DFT results

* 1T-hafnium(IV) sulfide, (0001) biaxial strain, ε = -2.4%: HSE06@PBE calculated band gap 1.49 eV [experiment: unstrained HfS2 (P-3m1): band gap 2.0 eV (indirect)]
* CrMoO3S3 [Pm], under an applied pressure of 1.5 GPa: TPSS calculated band gap 0.00 eV